Task: estimate the PBEsol+SOC result for Pd3Cu in Pm-3m.
Answer: density of states N(E) averaged over approximately E_F ± 0.2 eV 1.008 states/eV per atom

Task: estimate the PET-OMat-S (machine-learned potential) result for Ti2Cu5Pd in I4/mmm.
Answer: max. Γ phonon freq. (computed cell) 227.4 1/cm